Crystal  Case  Theory  Result
second transition state in the aqueous cleavage of the Zn-O bond of Zn(OH)(H2O)2-OSn(OH)3 (a cluster model of an oxide of In, Ga, Zn or Sn, such as IGZO or ITO) by HF  3 further explicit waters, etchant at 1 mol/L, a path on which the metal first binds the new group; at this point: Zn-O breaks  B3LYP-D4/C-PCM  internuclear distance of the scissile Zn–O bond to the leaving group 2.891 Å; imaginary frequency (absolute value) 68 1/cm
first transition state in the aqueous cleavage of the Zn-O bond of Zn(OH)(H2O)2-OSn(OH)3 (a cluster model of an oxide of In, Ga, Zn or Sn, such as IGZO or ITO) by H2O2 (keeping its O-O bond)  3 further explicit waters, etchant at 1 mol/L, a path on which the metal first binds the new group; at this point: Zn-O forms  B3LYP-D4/C-PCM  internuclear distance of the scissile Zn–O bond to the leaving group 1.997 Å; imaginary frequency (absolute value) 59 1/cm; d(Zn–O) of the forming bond 2.556 Å; angle between the incoming and leaving groups at the reaction center 91 °